Computed values

compound; space group; method; remark; result
Rb3Bi2NpTe6; C2/m; r2SCAN+rVV10; -; "electron mass (along a) 0.43 m_e; electron mass (along b) 0.44 m_e; electron mass (normal to the ab plane) 19 m_e"
LaAu2GaAl; I-4m2; r2SCAN; metallic, and in good metals electrons carry most of the heat; "bulk over shear modulus 3.13; longitudinal sound speed 3.81 km/s; transverse sound speed 1.81 km/s; mean sound speed 2.03 km/s; Debye temperature 219 K; minimum lattice thermal conductivity 0.54 W/(m K)"